Simulation summary

Crystal & Case & Theory & Remark & Quadrupole coupling C_Q of ¹⁷O [MHz] \\
\hline
amorphous InGaZnO4 & O atom (bonded to 2 In, 1 Ga and 1 Zn; 3.68 Å from the defect) at interstitial H (charge -1; as H on metal; nearest metals Zn at 1.7 Å, Ga at 1.8 Å, Zn at 2.7 Å, Ga at 2.9 Å and Zn at 3.0 Å) & HSE06 on r²SCAN geometries & such values missed their lab check; a learned potential made the glass; usually not the lowest form at this charge & 3.60 \\